First-principles data

Calculations on a (140)-oriented surface of Ti4Ni2As3 (Amm2, no. 38) (without spin polarization) with r²SCAN yield a work function of 3.79 eV.

Calculations on Co8Pt3 (C2/m, no. 12) with r²SCAN yield a bulk modulus of 218 GPa.

With r²SCAN, we obtain for a (20-1)-oriented surface of Cr2TiS4 (C2/m, no. 12) a surface energy of 0.49 J/m2.

Experimentally, Y2Ti2O7 (Fd-3m) has a formation enthalpy of -3.65 eV/atom (298 K). With r²SCAN, we obtain for pyrochlore Y2Ti2O7 a formation energy of -3.65 eV/atom.